When a (010)-oriented surface of monoclinic Pd5Se (No. 12) (6.5 Å film) is calculated with vdW-DF2, the work function φ is 5.4 eV. When a (10-10)-oriented surface of hexagonal Mg3La3Pt2Pd (No. 189) (13.2 Å film) is calculated with PBEsol, the density of states N(E) averaged over approximately E_F ± 0.2 eV is 0.806 states/eV per atom. When the (010) surface of Sr3As2 (Immm) (8.9 Å film) is calculated with r2SCAN, the calculated E_g is 0.4 eV. When a (100)-oriented surface of tetragonal AlB2P2As (No. 119) (6.9 Å film) is calculated with PBEsol, the work function φ is 5.0 eV. We ran PBEsol on substitutional Ge on the As site (GeAs) in NiAs-type aluminum arsenide (1 in 36) and found that its density of states N(E) averaged over approximately E_F ± 0.4 eV is 0.256 states/eV per atom. We ran HSE06 on a (100)-oriented surface of tetragonal thallium gallium diselenide (No. 140) (8.0 Å film) and found that its electron affinity is 4.9 eV. We ran PBEsol on monoclinic Sn5PbO8 (No. 10) and found that its R at 589 nm is 20.18 %, its n(589 nm) is 2.608, its extinction coefficient at 589 nm is 0.228, its n(193 nm) is 1.842 and its extinction coefficient at 193 nm is 1.784. When a neutral I vacancy (VI) (next to 1 Mn and 2 Pb) in monoclinic PbMn2I6 (No. 12) (36-atom cell, from the pure elements) is calculated with r2SCAN+rVV10, the defect formation energy is 2.8 eV. We ran r2SCAN on tetragonal ordered FeGa0.2Al0.8 (No. 123) (remark: doubtful: it relaxed to a cell whose proportions differ from the given one's by over 8%) and found that its elastic stiffness coefficient c44 is 49.44 GPa and its maximum site-projected spin moment is 2.336 μB. We ran vdW-DF-cx on a (001)-oriented surface of monoclinic lutetium niobate (No. 12) (13.5 Å film) (remark: doubtful: it includes the strain energy of another functional's geometry) and found that its E_surf is 1.2 J/m^2. We ran mBEEF on a neutral Ni-on-Ge antisite (9-fold site) in Sc3Ni4Ge4 (Immm) (33-atom cell) (remark: doubtful: the average over energy may be far from the value at the Fermi level itself, and can even change the other way) and found that its density of states N(E) averaged over approximately E_F ± 0.4 eV is 0.557 states/eV per atom. When a (110)-oriented surface of tetragonal Hf2CrIn (No. 123) (11.5 Å film) is calculated with PBEsol, the work function φ is 4.4 eV.